Computed values

| formula | space group | case | method | result |
|---|---|---|---|---|
| Sr3Cu2Ge3 | Cmcm | (0 1 0) facet, 11.4 Å thick film | AM05 | density of states N(E) averaged over approximately E_F ± 0.2 eV 0.717 states/eV per atom |
| Ag2ZnI4 | Pmn21 | Fe_Zn center, 1 of 4 replaced | PBEsol+U | net spin magnetic moment per cell 3.999 μ_B; highest spin moment of any atom 3.690 μ_B |